Simulation summary

1. LiNb$_2$O$_5$ (P1): r2SCAN with the gap of HSE06, with independent particles extinction coefficient k of the film at 365 nm 0.27, film RI at 365 nm 2.29
2. La2Ag3Zn (Cm): r2SCAN theoretical density 7.74 g/cm^3, formation energy ΔE$_{cp}$ relative to the most competing phases 1 meV atom⁻¹, cohesive energy per atom 3.32 eV/atom, total density of states (TDOS) at E$_F$ 0.78 per eV per atom
3. Ba$_5$CdAl$_5$ (P$\bar{6}$m2): r2SCAN width of the spectral range with hyperbolic behavior 0.00 eV, chroma C* 2, CIE 1976 lightness (L*) 75, CIELAB red–green component -1, colour coordinate b* 2, smallest eigenvalue of the plasma frequency tensor 2.10 eV
4. silver aluminate (AgAlO$_2$) (Pna2$_1$): at 0 K, r2SCAN maximum r$_{ij}$^S 5.28 pm/V, maximum clamped electro-optic figure of merit n³r/ε (ε along the field) 4.45 pm/V, maximum clamped electro-optic figure of merit n³r 40.6 pm/V